Calculated properties

| formula | symmetry | functional | result |
|---|---|---|---|
| PtCuSe3 | C2/m, no. 12 | DFT-r2SCAN | ħω_p (intraband, unscreened) 2.48 eV; lowest principal unscreened plasma frequency 1.38 eV; lowest plasmon energy ħω_pl 20.00 eV; solar absorptance of an opaque sample 52 %; visible light transmittance of a 10 nm film 25 %; spectral width of the hyperbolic regime 0.00 eV |
| BiAu2 | I4/mmm, no. 139 | DFT-r2SCAN | 5d orbital population per Au atom (occupied states) 9.7; E_F-referenced center of mass of the occupied Au 5d partial DOS -4.38 eV; 6s orbital population per Bi atom (occupied states) 2.0; E_F-referenced center of mass of the occupied Bi 6s partial DOS -10.97 eV; 6p orbital population per Bi atom (occupied states) 3.2; E_F-referenced center of mass of the occupied Bi 6p partial DOS -3.73 eV |
| Pd2CoTe2 | Ibam, no. 72 | DFT-r2SCAN | 3d orbital population per Co atom (occupied states) 8.0; E_F-referenced center of mass of the occupied Co 3d partial DOS -1.87 eV; 4d orbital population per Pd atom (occupied states) 9.3; E_F-referenced center of mass of the occupied Pd 4d partial DOS -3.16 eV; 5s orbital population per Te atom (occupied states) 1.8; E_F-referenced center of mass of the occupied Te 5s partial DOS -12.51 eV |
| C14H8N2O8 | P-1, no. 2 | r2SCAN+rVV10 | mean Bader atomic volume of carbon 7.7 Å^3; mean Bader atomic volume of hydrogen 4.6 Å^3; mean Bader atomic volume of oxygen 17.3 Å^3; mean Bader atomic volume of nitrogen 11.3 Å^3 |